Computed values

## Cd4HgS4Te in Imm2, (010) face, t_film = 8.5 Å
DFT-PBEsol results
ionization energy: 5.30 eV